According to r2SCAN on r2SCAN+rVV10 geometries, a surface As atom (bonded to 3 Ga, and to C of the adsorbate; 0.4 Å below the adsorbate-free surface's top heavy atom) beside intact adsorbed hexafluoroacetylacetone (enol) on bare GaAs(110) (coverage 0.74 per nm²) has an initial-state Bader charge of As (no core hole) of -0.30 e and a Bader atomic charge q(As) in the core-hole final state, hole charge counted of -0.42 e.